DFT results

When the neutral point defect Sb_Fe in SbFeO3 (R3m) (30-atom cell, from the pure elements) is calculated with PBE (remark: doubtful), the E_form is 0.96 eV.